Simulation summary

Ti2W5C3N4 (P3m1) / HSE06 / C33 819.8 GPa / C44 202.3 GPa / νH 0.255
V2RhPd2 (I4/mmm) / PBEsol / C33 359.2 GPa / C44 117.5 GPa / νH 0.308 / longitudinal acoustic velocity (polycrystalline average) 5.981 km s⁻¹ / shear sound speed (polycrystalline) 3.153 km s⁻¹ / elastic Debye temperature θD 439.5 K
Co2AgAl3 (P4/mmm, tetragonal) / PBEsol / C33 161.7 GPa / C44 85.60 GPa / νH 0.304 / longitudinal acoustic velocity (polycrystalline average) 6.043 km s⁻¹ / shear sound speed (polycrystalline) 3.207 km s⁻¹ / elastic Debye temperature θD 456.0 K
Ti5Ga2N3 (R-3m, rhombohedral) / PBEsol / C33 319.5 GPa / C44 135.8 GPa / νH 0.225
Zr5VRu4 (P4/mmm, tetragonal) / PBEsol (remark: not the ground state; doubtful) / C33 306.7 GPa / C44 67.34 GPa / νH 0.311 / longitudinal acoustic velocity (polycrystalline average) 5.679 km s⁻¹ / shear sound speed (polycrystalline) 2.977 km s⁻¹ / elastic Debye temperature θD 385.5 K
RbIrTe2 (R-3m, rhombohedral) / PBEsol / C33 52.85 GPa / C44 22.49 GPa / νH 0.269 / longitudinal acoustic velocity (polycrystalline average) 3.307 km s⁻¹ / shear sound speed (polycrystalline) 1.860 km s⁻¹ / elastic Debye temperature θD 201.6 K
Zr4PdAg (P4/mmm, tetragonal) / PBEsol / C33 143.8 GPa / C44 71.38 GPa / νH 0.329 / longitudinal acoustic velocity (polycrystalline average) 4.839 km s⁻¹ / shear sound speed (polycrystalline) 2.444 km s⁻¹ / elastic Debye temperature θD 300.5 K
Ti3NbC2N2 (R3m, rhombohedral) / PBEsol / C33 519.4 GPa / C44 221.0 GPa / νH 0.222 / longitudinal acoustic velocity (polycrystalline average) 9.612 km s⁻¹ / shear sound speed (polycrystalline) 5.749 km s⁻¹ / elastic Debye temperature θD 881.9 K
CaYSe2 (P4/mmm, tetragonal) / PBEsol / C33 173.3 GPa / C44 29.11 GPa / νH 0.244
Ag2TeI6 (R-3) / PBEsol+D3 / C33 33.24 GPa / C44 11.67 GPa / νH 0.310
Sc2ZrAlSi (P4/mmm, tetragonal) / r²SCAN / C33 233.2 GPa / C44 30.63 GPa / νH 0.229 / longitudinal acoustic velocity (polycrystalline average) 6.568 km s⁻¹ / shear sound speed (polycrystalline) 3.893 km s⁻¹ / elastic Debye temperature θD 444.9 K
Hf4PtPd (P4/mmm, tetragonal) / PBEsol / C33 183.8 GPa / C44 86.38 GPa / νH 0.310
Ta2NbSiC4 (P3m1, trigonal) / PBEsol / C33 377.5 GPa / C44 53.61 GPa / νH 0.340 / longitudinal acoustic velocity (polycrystalline average) 6.097 km s⁻¹ / shear sound speed (polycrystalline) 3.002 km s⁻¹ / elastic Debye temperature θD 426.9 K
Cr4ZnC2P (P-6m2, hexagonal) / PBEsol / C33 351.6 GPa / C44 129.3 GPa / νH 0.261 / longitudinal acoustic velocity (polycrystalline average) 7.553 km s⁻¹ / shear sound speed (polycrystalline) 4.295 km s⁻¹ / elastic Debye temperature θD 650.6 K
SrB2C2 (I4/mcm, tetragonal) / HSE06 / C33 159.4 GPa / C44 59.79 GPa / νH 0.208 / longitudinal acoustic velocity (polycrystalline average) 8.449 km s⁻¹ / shear sound speed (polycrystalline) 5.130 km s⁻¹ / elastic Debye temperature θD 740.5 K
Mo2WAl (P4/mmm, tetragonal) / r²SCAN / C33 343.8 GPa / C44 93.41 GPa / νH 0.333 / longitudinal acoustic velocity (polycrystalline average) 5.688 km s⁻¹ / shear sound speed (polycrystalline) 2.850 km s⁻¹ / elastic Debye temperature θD 381.8 K
SrScPd2Al (I-4m2) / PBEsol / C33 115.2 GPa / C44 21.20 GPa / νH 0.370 / longitudinal acoustic velocity (polycrystalline average) 4.282 km s⁻¹ / shear sound speed (polycrystalline) 1.944 km s⁻¹ / elastic Debye temperature θD 235.8 K
VMoRu (P4/nmm, tetragonal) / PBEsol / C33 401.3 GPa / C44 94.29 GPa / νH 0.317 / longitudinal acoustic velocity (polycrystalline average) 6.429 km s⁻¹ / shear sound speed (polycrystalline) 3.330 km s⁻¹ / elastic Debye temperature θD 461.1 K
Sc3Ru2Ir (P4/mmm, tetragonal) / PBEsol / C33 281.2 GPa / C44 61.93 GPa / νH 0.317 / longitudinal acoustic velocity (polycrystalline average) 5.346 km s⁻¹ / shear sound speed (polycrystalline) 2.770 km s⁻¹ / elastic Debye temperature θD 367.0 K
V2Nb2C3Si (P3m1, trigonal) / PBEsol / C33 370.8 GPa / C44 192.5 GPa / νH 0.257
Zr2Si (P-62m, hexagonal) / HSE06 / C33 198.9 GPa / C44 98.48 GPa / νH 0.242 / longitudinal acoustic velocity (polycrystalline average) 6.481 km s⁻¹ / shear sound speed (polycrystalline) 3.781 km s⁻¹ / elastic Debye temperature θD 462.7 K
Ta2Mo3 (P4/mmm, tetragonal) / PBEsol / C33 435.8 GPa / C44 83.60 GPa / νH 0.321 / longitudinal acoustic velocity (polycrystalline average) 5.410 km s⁻¹ / shear sound speed (polycrystalline) 2.776 km s⁻¹ / elastic Debye temperature θD 366.3 K
Ta5Te2 (I4/mmm, tetragonal) / rVV10 / C33 76.41 GPa / C44 9.57 GPa / νH 0.311
Lu2PbCl2 (R-3m, rhombohedral) / rVV10 / C33 34.46 GPa / C44 13.86 GPa / νH 0.287